| Crystal | Space group | Method | Result |
|---|---|---|---|
| CsTlBeF$_{4}$ (cesium thallium beryllium fluoride) | No. 11 | r²SCAN | electron DOS effective mass 1.4 m_0; electron effective density of states (Nc) at 300 K 4.4e+19 per cm³; E$_{CB2}$ − E$_{CB1}$ 0.42 eV; m$_{h}$ 2.7 m_0; m$_{dh}$* 7.3 m_0; 300 K effective density of valence-band states N$_{V}$ 5e+20 per cm³ |
| RaPtH$_{6}$ (radium platinum hydride) | No. 166 | r²SCAN | electron DOS effective mass 1.3 m_0; electron effective density of states (Nc) at 300 K 3.6e+19 per cm³; E$_{CB2}$ − E$_{CB1}$ 3.44 eV; m$_{h}$ 1.4 m_0; m$_{dh}$* 5.2 m_0; 300 K effective density of valence-band states N$_{V}$ 3e+20 per cm³ |
| Na$_{3}$Ce$_{2}$PuTe$_{6}$ (sodium cerium plutonium telluride) | No. 12 | r²SCAN+rVV10 | electron DOS effective mass 7.4 m_0; electron effective density of states (Nc) at 300 K 5e+20 per cm³; energy of the next same-spin conduction band above the lowest conduction band 0.00 eV; energy of the opposite-spin conduction band minimum above the CBM 0.72 eV; m$_{h}$ 48 m_0; m$_{dh}$* 15 m_0 |
| TlTcH2Br8 | C2/m | r²SCAN+rVV10 | electron DOS effective mass 3.1 m_0; electron effective density of states (Nc) at 300 K 1.3e+20 per cm³; energy of the next same-spin conduction band above the lowest conduction band 0.49 eV; m$_{h}$ 1.2 m_0; m$_{dh}$* 4.7 m_0; 300 K effective density of valence-band states N$_{V}$ 2.6e+20 per cm³ |
| K$_{3}$ZnNi$_{2}$F$_{9}$ (potassium zinc nickel fluoride) | No. 164 | r²SCAN+U | electron DOS effective mass 7.3 m_0; electron effective density of states (Nc) at 300 K 4.9e+20 per cm³; energy of the next same-spin conduction band above the lowest conduction band 0.10 eV; m$_{h}$ 10 m_0; m$_{dh}$* 21 m_0; 300 K effective density of valence-band states N$_{V}$ 2.5e+21 per cm³ |
| KNaCuSi$_{4}$O$_{10}$ | No. 2 | r²SCAN | electron DOS effective mass 7.5 m_0; electron effective density of states (Nc) at 300 K 5.1e+20 per cm³; energy of the next same-spin conduction band above the lowest conduction band 0.00 eV; energy of the opposite-spin conduction band minimum above the CBM 1.96 eV; m$_{h}$ 15 m_0; m$_{dh}$* 7.5 m_0 |
| AlF3 | Cmmm | r²SCAN | electron DOS effective mass 0.59 m_0; electron effective density of states (Nc) at 300 K 1.1e+19 per cm³; E$_{CB2}$ − E$_{CB1}$ 4.51 eV; m$_{h}$ 3.9 m_0; m$_{dh}$* 5.5 m_0; 300 K effective density of valence-band states N$_{V}$ 3.2e+20 per cm³ |
| AlAs (aluminum arsenide) | - | r²SCAN | electron DOS effective mass 0.77 m_0; electron effective density of states (Nc) at 300 K 1.7e+19 per cm³; E$_{CB2}$ − E$_{CB1}$ 0.88 eV; m$_{h}$ 0.51 m_0; m$_{dh}$* 2.0 m_0; 300 K effective density of valence-band states N$_{V}$ 7.2e+19 per cm³ |